HSE06-D3//r2SCAN+rVV10 gives SiH(NMe2)3 adsorbed on a free monolayer of MoS2, with one top S in 16 missing (molecularly adsorbed at 0.72 per nm²) (remark: not checked against measurements; the gap nearly closes, so it's sensitive to the cell and method) an electronic adsorption energy ΔE_ads, exothermic negative of -0.96 eV.